Simulation summary

DD-PBE0 on HSE06 geometries run on GaN, Fe on the Ga site next to Sn on the Ga site, charge +1, spin 5/2, about Cs symmetry, nucleus: Ga with 4 N at 1.95 Å, 3.18 Å from the atom with the most spin finished: quadrupole coupling eQVzz/h of ⁶⁹Ga = 2.18 MHz, net spin on the atom (in its Voronoi cell) = 0.011 electrons